DFT results

optB86b-vdW run on Al2MgSi2 (space group P-3m1, #164) finished: mass density = 2.33 g/cc, E_compound − E_competing phases = 24 meV per atom, density of states at the Fermi level = 0.19 per eV per atom
r²SCAN run on Ni3YBa2O7 (space group Pmmm, #47) finished: mass density = 6.42 g/cc, E_compound − E_competing phases = 63 meV per atom, cohesive energy of the solid = 5.42 eV/atom, density of states at the Fermi level = 0.13 per eV per atom